compound	symmetry	system	functional	remark	result
tetragonal P42/nmc Hf₀.₇₅Zr₀.₂₅O₂ with Al substituting 6.25% of the cation sites and charge-compensating vacancies on 1.56% of the O sites	-	zero pressure, one Hf₂₃Zr₇Al₂O₆₃ SQS	r²SCAN+rVV10	not checked against measurements; the tetragonal cell is distorted, and is tetragonal only on average	pseudocubic lattice parameter, shortest axis 5.051 angstrom; median of the three pseudocubic lattice parameters 5.055 angstrom; longest pseudocubic lattice parameter 5.170 angstrom
(Li, Si)-codoped AlN in the rocksalt structure (2.08% and 4.17% of cation sites, respectively)	-	zero pressure, one Al₄₅Si₂LiN₄₈ SQS	DFT (r2SCAN)	the same calculation in r2SCAN+rVV10 missed its lab check	energy relative to the wurtzite phase 350.4 meV per formula unit
HfC	Fm-3m	F migration by the interstitial mechanism, at rest F takes a site of C and pushes that atom out, under 1 bar each of HF and H2, as if the solution stayed dilute and no compound formed	r²SCAN + harmonic transition-state theory	not checked against measurements; reaching this path from the most stable site may cost more	log₁₀ of the permeability Φ (atoms m⁻¹ s⁻¹) at 100 °C -58.8; log₁₀ of the permeability Φ (atoms m⁻¹ s⁻¹) at 400 °C -24.6; log₁₀ of the permeability Φ (atoms m⁻¹ s⁻¹) at 800 °C -8.7
the aqueous cleavage of the Si-H bond of Si(OSiH3)(SiH3)2-H (a cluster model of silicon's native oxide) by acid hydrolysis with H3O⁺	-	3 further explicit waters, etchant at 1 mol/L, direct path with no adduct	ωB97M-V/SMD//B3LYP-D4	this method missed its lab check; a structure keeps a stray imaginary mode; probably too high, as the hydronium must stay beside the bond	overall free-energy barrier ΔG‡ (25 °C, largest climb from the reactants or any earlier minimum) 128.5 kJ/mol; log10 of the Eyring rate constant per bond (s⁻¹) at 25 °C and 1 M etchant -9.7; log_10 of the per-bond second-order Eyring rate constant (M⁻¹ s⁻¹) at 25 °C in the dilute limit -9.7
clean (110) GaP	-	reaction AsH2C(CH3)3(g) → AsHC(CH3)3* + H* (dissociative adsorption; AsHC(CH3)3 goes to the Ga atom and H to the P atom) at two bonded surface atoms (bare Ga and bare P), simulation box cross-sectional area: 1.25 nm2	RPBE//r²SCAN+rVV10	not checked against measurements	pre-reaction adsorption energy (negative = energetically favorable) -0.12 eV; reaction energy relative to the separated reactants -0.18 eV
aluminium nitride (AlN)	-	Hᵢ-Ti_Al, charge -1, spin 1/2, about Cs symmetry, nucleus: Al with 4 N at 1.86 to 1.90 Å, 3.13 Å from the atom with the most spin	DD-PBE0 on HSE06 geometries	-	e²qQ/h of ²⁷Al -1.61 MHz; spin density integrated over the atom's Voronoi cell 0.005 electrons
single N-for-O substitution in an amorphous InGaZnO₄ model obtained by cooling at 270 K ps⁻¹	-	O site originally coordinated by two Ga (1.87, 1.92 Å), one In (2.18 Å) and one Zn (2.22 Å)	HSE06 (relaxed in HSE06)	a learned potential made the glass; not checked against measurements, and a related check on crystals missed; one site in one model; may include the glass's own relaxation; includes a lasting rearrangement of the glass	trap depth Ec − Et (0/+1) 0.59 eV; trap level Et − Ev (-1/+1) 1.60 eV; trap level Et − Ev (0/+1) 1.79 eV
(V_N + 2H) defect near the interface of Al₂O₃ with the GaN(0001) substrate	-	0.9 Å inside GaN from interface 2, Al₂O₃/GaN on the (0001̄) N face	HISS	one site in one model; shallow levels aren't counted; the passivant doesn't stay bonded at the defect; includes a wider rearrangement of the stack; the defect moves or rebonds away from this site	stable charge state at the VBM of GaN 5 e; lowest-energy charge state with the Fermi level at the GaN CBM -1 e
reaction Cu(Me-amd)* → Cu* + Me-amd* on Al-terminated θ-CuAl2(001) precovered with 2.7 CH3CH(CH2)CH3 per nm²	-	1.46 nm² cell, Me-amd: N,N'-dimethylacetamidinate	harmonic transition-state theory on RPBE//rev-vdW-DF2	the surface itself rearranges; the saddle has no imaginary mode on a rigid slab; the search may have missed a lower arrangement of the layer; may be too fast, as any rise to the separated fragments isn't counted	log10(k1/s⁻¹), forward step, T = 200 °C 8.5; log10(k1/s⁻¹), forward step, T = 300 °C 9.1; log10(k1/s⁻¹), forward step, T = 400 °C 9.6
α-cristobalite SiO2(101) with 4.9 single silanols per nm²	-	reaction O-SiH2(NEt2)* + O3 → O-SiH2(NEtCHMe-OOOH)* (oxidant's insertion; following O-H* + SiH2(NEt2)2 → O-SiH2(NEt2)* + HNEt2; the grafted Si is bonded to one O of the surface), 1.63 nm² cell	r²SCAN+rVV10	an electron probably moves on adsorption; the surface has already gained unpaired spins	ZPE shift of the initial-state adsorption energy (before reaction) -0.01 eV
ZrO₂(1̄11) (monoclinic, hydroxylated, bridging OH at 4.5 nm⁻²)	-	N atom (in C10H31N5Ta; bonded to 2 C and Ta; one of 4 alike) of reacted Ta(NMe2)5 (turned into C10H31N5Ta (with H from the slab, on O)), coverage 0.75 × 10¹⁴ cm⁻²	r²SCAN ΔSCF on r²SCAN+rVV10 geometries	its lab check passed, but had no case like this; other products may be lower	N 1s BE (vs. E_vac of the adsorbate-free surface, one-point calibration to experiment) 402.53 eV
amorphous Ga-Zn-O with Ga:Zn = 5:1	-	Ga atom (bonded to 4 O; 2.99 Å from the defect) at interstitial H (charge +1; as a hydroxyl; nearest metals Ga at 2.3 Å, Ga at 2.4 Å, Ga at 2.7 Å, Ga at 2.9 Å and Ga at 3.0 Å)	DFT (r2SCAN)	such values missed their lab check; a learned potential made the glass	⁷¹Ga quadrupole coupling C_Q (eQV_zz/h) -11.3 MHz; asymmetry parameter η of the electric field gradient tensor 0.58
Ge–H bond oxidation in GeH(GeH₃)₂-H (germanium cluster model) by aqueous Br₂	-	one-step oxidation, [etchant] = 1 M, 3 extra explicit H2O	PBE0-D3(BJ)/SMD//B3LYP-D4	this method missed its lab check; rough, as its top isn't a saddle; ωB97M-V's barriers for Ge and SiGe are far above those from measured etch rates	overall free-energy barrier ΔG‡ (25 °C, largest climb from the reactants or any earlier minimum) 31.6 kJ/mol; log10 of the Eyring rate constant per bond (s⁻¹) at 25 °C and 1 M etchant 7.3
ordered Hf₀.₅Zr₀.₅O₂	Pc, #7	Hᵢ-Y_Zr, polar orthorhombic phase, Hf and Zr in alternate (001) planes, charge -1, spin 1/2, about C1 symmetry, nucleus: Zr with 7 O at 2.04 to 2.31 Å, 3.55 Å from the atom with the most spin	hybrid DFT (HSE06)	hardly checked against measurements for such a metal; this charge is never the stable one; the orbital term is left out, and may be large; the isotropic part lacks core polarization	⁹¹Zr anisotropic hyperfine coupling constant b (A∥ = a + 2b) -0.72 MHz
pre-reactive complex for gas-phase ligand exchange between ReCl₅ and SiH₂I₂ to form ReCl₄I and SiH₂ClI	-	multiplicity = 3	ωB97M-V//ωB97X-D3(BJ) (ωB97X-V for some structures)	not checked against measurements; strong spin-orbit coupling is left out	relative enthalpy ΔH at 298 K (isolated reactants taken as zero) -12.7 kJ/mol
fluorinated α-Al2O3(0001), with 15.3 bridging F per nm², then modified (O replaced by 2 F: 1.5 per nm²)	-	recoil ejection of AlF2 from the surface, recoil: 11.42 eV to whole AlF₂, direction: outward normal, Al-F bonds to surface: 3, depth of group's Al below highest atom: 1.10 Å, cell: 1.37 nm², temperature: 0 K, one trajectory	r²SCAN molecular dynamics	-	z(9.11 fs) − z(0) for AlF₂ 0.52 angstrom; z(19.09 fs) − z(0) for AlF₂ 1.03 angstrom; z(30.23 fs) − z(0) for AlF₂ 1.53 angstrom; z(43.05 fs) − z(0) for AlF₂ 2.02 angstrom; z(57.64 fs) − z(0) for AlF₂ 2.51 angstrom; z(76.83 fs) − z(0) for AlF₂ 3.06 angstrom